r²SCAN on r²SCAN+rVV10 geometries gives a surface O atom (bonded to Si, and to Mo of the adsorbate; accepting an H bond from O; 0.6 Å below the adsorbate-free surface's top heavy atom) beside the adsorbed product of the step O-H* + O-Mo(NtBu)2(NMe2)* → (O)2Mo(NtBu)2* + HNMe2 (earlier: Mo(NtBu)2(NMe2)2 binds at O-H and loses NMe2 as HNMe2) on OH-terminated amorphous SiO2 (4.1 OH nm⁻²) (coverage 0.69 per nm²) (remark: one small patch, and a learned potential made the glass; the surface is metastable, as it has a lower form; the product may have lower forms) a net Bader charge of the oxygen atom in the ground state of -1.44 e and a Bader charge on core-ionised O, counting the hole's positive charge of -0.85 e.